{"compound": "tungsten monocarbide (WC)", "space_group": "P-6m2, hexagonal", "system": "freestanding 0.73 nm (11-20) film, 5 ML thick", "method": "r²SCAN", "remark": "not checked against measurements; magnetic here, unlike the bulk, perhaps spuriously", "excess energy over the bulk crystal (0 K) [eV/atom]": 0.715, "excess energy per nominal surface area (0 K) [J/m²]": 3.99}
{"compound": "iridium (Ir)", "space_group": "Fm-3m, cubic", "system": "freestanding 0.39 nm (100) film, 2 ML thick", "method": "PBEsol on rescaled r2SCAN geometries", "remark": "not checked against measurements; the relaxation wasn't fully converged", "excess energy over the bulk crystal (0 K) [eV/atom]": 1.513, "excess energy per nominal surface area (0 K) [J/m²]": 3.30}
{"compound": "cobalt monoaluminide (CoAl)", "space_group": "Pm-3m, cubic", "system": "freestanding 3.99 nm (110) film, 20 ML thick", "method": "RPBE on rescaled PBEsol geometries", "remark": "not checked against measurements", "excess energy over the bulk crystal (0 K) [eV/atom]": 0.071, "excess energy per nominal surface area (0 K) [J/m²]": 1.96}
{"compound": "rhodium aluminide (RhAl)", "space_group": "Pm-3m, cubic", "system": "free-standing [111] nanowire (d = 0.44 nm), 6 atoms/cell, cell formula Al3Rh3", "method": "RPBE on rescaled r2SCAN geometries", "remark": "not checked against measurements", "excess energy over the bulk crystal (0 K) [eV/atom]": 1.572, "excess energy per nominal surface area (0 K) [J/m²]": 2.05}
{"compound": "elemental rhodium (Rh)", "space_group": "Fm-3m, cubic", "system": "freestanding 0.38 nm (100) film, 2 ML thick", "method": "r²SCAN", "remark": "not checked against measurements; magnetic here, unlike the bulk, perhaps spuriously", "excess energy over the bulk crystal (0 K) [eV/atom]": 1.166, "excess energy per nominal surface area (0 K) [J/m²]": 2.58}
{"compound": "Pt", "space_group": "Fm-3m", "system": "free-standing 1.76 nm thick (100) film, 9 atomic layers", "method": "RPBE on rescaled PBEsol geometries", "remark": "not checked against measurements", "excess energy over the bulk crystal (0 K) [eV/atom]": 0.179, "excess energy per nominal surface area (0 K) [J/m²]": 1.62}
{"compound": "ruthenium monoaluminide (RuAl)", "space_group": "Pm-3m, cubic", "system": "free-standing [110] nanowire (d = 0.98 nm), 24 atoms/cell, cell formula Al12Ru12", "method": "r²SCAN", "remark": "not checked against measurements; magnetic here, unlike the bulk, perhaps spuriously", "excess energy over the bulk crystal (0 K) [eV/atom]": 0.922, "excess energy per nominal surface area (0 K) [J/m²]": 2.73}
{"compound": "Mo3Al", "space_group": "Pm-3n, cubic", "system": "freestanding 0.46 nm (111) film, 7 atomic layers, symmetric Al termination", "method": "RPBE on rescaled r2SCAN geometries", "remark": "not checked against measurements", "excess energy over the bulk crystal (0 K, surplus atoms referred to Al metal) [eV/atom]": 1.034, "excess energy per nominal surface area (0 K, surplus atoms referred to Al metal) [J/m²]": 2.50}
{"compound": "metallic silver (Ag)", "space_group": "Fm-3m, cubic", "system": "freestanding 0.62 nm (100) film, 3 ML thick", "method": "PBEsol on rescaled r2SCAN geometries", "remark": "not checked against measurements", "excess energy over the bulk crystal (0 K) [eV/atom]": 0.383, "excess energy per nominal surface area (0 K) [J/m²]": 1.12}
{"compound": "titanium monosilicide (TiSi)", "space_group": "Pnma, orthorhombic", "system": "free-standing [001] nanowire (d = 0.48 nm), 6 atoms/cell, cell formula Ti3Si3", "method": "PBEsol on rescaled r2SCAN geometries", "remark": "not checked against measurements; partly reconstructed from the ideal cut", "excess energy over the bulk crystal (0 K) [eV/atom]": 1.700, "excess energy per nominal surface area (0 K) [J/m²]": 2.22}
{"compound": "MoSi2", "space_group": "I4/mmm", "system": "free-standing 1.95 nm thick (001) film, 15 atomic layers, both faces Si-terminated and cut 1.29 Å above the next Mo layer", "method": "PBEsol on rescaled r2SCAN geometries", "remark": "not checked against measurements", "excess energy over the bulk crystal (0 K) [eV/atom]": 0.224, "excess energy per nominal surface area (0 K) [J/m²]": 2.63}
{"compound": "nickel monoaluminide (NiAl)", "space_group": "Pm-3m, cubic", "system": "freestanding 0.81 nm (110) film, 4 ML thick", "method": "PBEsol on rescaled r2SCAN geometries", "remark": "not checked against measurements", "excess energy over the bulk crystal (0 K) [eV/atom]": 0.327, "excess energy per nominal surface area (0 K) [J/m²]": 1.81}
{"compound": "titanium trialuminide (Al3Ti)", "space_group": "I4/mmm, tetragonal", "system": "free-standing [100] nanowire (d = 0.79 nm), D022 structure, 12 atoms per repeat, as Al9Ti3", "method": "r²SCAN", "remark": "not checked against measurements; magnetic here, unlike the bulk, perhaps spuriously", "excess energy over the bulk crystal (0 K) [eV/atom]": 1.042, "excess energy per nominal surface area (0 K) [J/m²]": 2.11}
{"compound": "Al", "space_group": "Fm-3m", "system": "free-standing 2.96 nm thick (110) film, 21 atomic layers", "method": "PBEsol on rescaled r2SCAN geometries", "remark": "not checked against measurements", "excess energy over the bulk crystal (0 K) [eV/atom]": 0.079, "excess energy per nominal surface area (0 K) [J/m²]": 1.16}
{"compound": "molybdenum (Mo)", "space_group": "Im-3m, cubic", "system": "freestanding 4.01 nm (110) film, 18 ML thick", "method": "PBEsol on rescaled r2SCAN geometries", "remark": "not checked against measurements", "excess energy over the bulk crystal (0 K) [eV/atom]": 0.151, "excess energy per nominal surface area (0 K) [J/m²]": 3.15}
{"compound": "titanium(III) nitride (TiN)", "space_group": "Fm-3m, cubic", "system": "freestanding 2.96 nm (100) film, 14 ML thick", "method": "PBEsol on rescaled r2SCAN geometries", "remark": "not checked against measurements", "excess energy over the bulk crystal (0 K) [eV/atom]": 0.058, "excess energy per nominal surface area (0 K) [J/m²]": 1.48}
{"compound": "platinum monosilicide (PtSi)", "space_group": "Pnma, orthorhombic", "system": "freestanding 0.18 nm (010) film, 1 monolayer", "method": "r²SCAN", "remark": "not checked against measurements; as cut, the layer is separate chains rather than a bonded sheet; partly reconstructed from the ideal cut", "excess energy over the bulk crystal (0 K) [eV/atom]": 1.750, "excess energy per nominal surface area (0 K) [J/m²]": 1.68}
{"compound": "RuSi", "space_group": "Pm-3m", "system": "free-standing 0.76 nm thick (111) film, 9 atomic layers, both faces Si-terminated", "method": "PBEsol on rescaled r2SCAN geometries", "remark": "not checked against measurements", "excess energy over the bulk crystal (0 K, surplus atoms referred to diamond Si) [eV/atom]": 0.347, "excess energy per nominal surface area (0 K, surplus atoms referred to diamond Si) [J/m²]": 1.71}
{"compound": "titanium disilicide (TiSi2)", "space_group": "Fddd, orthorhombic", "system": "freestanding 2.34 nm (001) film, thickness of 11 atomic layers, lattice parameters ordered a < b < c", "method": "RPBE on rescaled r2SCAN geometries", "remark": "not checked against measurements", "excess energy over the bulk crystal (0 K) [eV/atom]": 0.133, "excess energy per nominal surface area (0 K) [J/m²]": 1.75}
{"compound": "ZrN", "space_group": "Fm-3m", "system": "free-standing 0.81 nm diameter [110] nanowire, 14 atoms per repeat, as Zr7N7", "method": "r²SCAN", "remark": "not checked against measurements; magnetic here, unlike the bulk, perhaps spuriously", "excess energy over the bulk crystal (0 K) [eV/atom]": 0.913, "excess energy per nominal surface area (0 K) [J/m²]": 2.47}
{"compound": "tantalum monoarsenide (TaAs)", "space_group": "I4_1md, tetragonal", "system": "freestanding 0.52 nm (100) film, 3 ML thick", "method": "r²SCAN", "remark": "not checked against measurements", "excess energy over the bulk crystal (0 K) [eV/atom]": 1.033, "excess energy per nominal surface area (0 K) [J/m²]": 2.46}
{"compound": "CoSi", "space_group": "P213", "system": "free-standing 0.59 nm diameter [111] nanowire, 20 atoms per repeat, as Co10Si10", "method": "RPBE on rescaled r2SCAN geometries", "remark": "not checked against measurements", "excess energy over the bulk crystal (0 K) [eV/atom]": 1.050, "excess energy per nominal surface area (0 K) [J/m²]": 2.30}
{"compound": "titanium monoaluminide (TiAl)", "space_group": "P4/mmm, tetragonal", "system": "free-standing [001] nanowire (d = 0.45 nm), indices of the four-atom cell, 4 atoms per repeat, as Al2Ti2", "method": "r²SCAN", "remark": "not checked against measurements; magnetic here, unlike the bulk, perhaps spuriously", "excess energy over the bulk crystal (0 K) [eV/atom]": 1.831, "excess energy per nominal surface area (0 K) [J/m²]": 2.05}
{"compound": "Cu", "space_group": "Fm-3m", "system": "free-standing 0.83 nm thick (111) film, 4 atomic layers", "method": "RPBE on rescaled r2SCAN geometries", "remark": "not checked against measurements", "excess energy over the bulk crystal (0 K) [eV/atom]": 0.199, "excess energy per nominal surface area (0 K) [J/m²]": 1.09}
{"compound": "osmium (Os)", "space_group": "P6_3/mmc, hexagonal", "system": "freestanding 3.02 nm (0001) film, 14 ML thick", "method": "r²SCAN", "remark": "not checked against measurements", "excess energy over the bulk crystal (0 K) [eV/atom]": 0.185, "excess energy per nominal surface area (0 K) [J/m²]": 3.18}
{"compound": "MoP", "space_group": "P-6m2", "system": "free-standing 0.48 nm diameter [2-1-10] nanowire, 4 atoms per repeat, as Mo2P2", "method": "RPBE on rescaled r2SCAN geometries", "remark": "not checked against measurements", "excess energy over the bulk crystal (0 K) [eV/atom]": 1.444, "excess energy per nominal surface area (0 K) [J/m²]": 1.89}
{"compound": "columbium (Nb)", "space_group": "Im-3m, cubic", "system": "free-standing [111] nanowire (d = 0.57 nm), 4-atom repeat unit", "method": "PBEsol on rescaled r2SCAN geometries", "remark": "not checked against measurements", "excess energy over the bulk crystal (0 K) [eV/atom]": 2.165, "excess energy per nominal surface area (0 K) [J/m²]": 2.76}
{"compound": "Ta", "space_group": "Im-3m", "system": "free-standing 0.48 nm thick (111) film, 5 atomic layers", "method": "PBEsol on rescaled r2SCAN geometries", "remark": "not checked against measurements", "excess energy over the bulk crystal (0 K) [eV/atom]": 1.403, "excess energy per nominal surface area (0 K) [J/m²]": 3.01}
{"compound": "Ru", "space_group": "P63/mmc", "system": "free-standing 1.17 nm thick (10-10) film, 10 atomic layers, both faces Ru-terminated and cut 0.78 Å above the next layer", "method": "RPBE on rescaled r2SCAN geometries", "remark": "not checked against measurements", "excess energy over the bulk crystal (0 K) [eV/atom]": 0.401, "excess energy per nominal surface area (0 K) [J/m²]": 2.73}
{"compound": "wolfram (W)", "space_group": "Im-3m, cubic", "system": "freestanding 3.01 nm (100) film, 19 ML thick", "method": "PBEsol on rescaled r2SCAN geometries", "remark": "not checked against measurements", "excess energy over the bulk crystal (0 K) [eV/atom]": 0.286, "excess energy per nominal surface area (0 K) [J/m²]": 4.36}
{"compound": "rhodium monosilicide (RhSi)", "space_group": "Pnma, orthorhombic", "system": "freestanding 0.31 nm (010) film, 2 ML thick", "method": "r²SCAN", "remark": "not checked against measurements", "excess energy over the bulk crystal (0 K) [eV/atom]": 0.884, "excess energy per nominal surface area (0 K) [J/m²]": 1.60}
{"compound": "NiSi", "space_group": "Pnma", "system": "free-standing 0.51 nm thick (100) film, 8 atomic layers, both faces Si-terminated and cut 0.87 Å above the next Ni layer", "method": "RPBE on rescaled r2SCAN geometries", "remark": "not checked against measurements", "excess energy over the bulk crystal (0 K) [eV/atom]": 0.554, "excess energy per nominal surface area (0 K) [J/m²]": 1.85}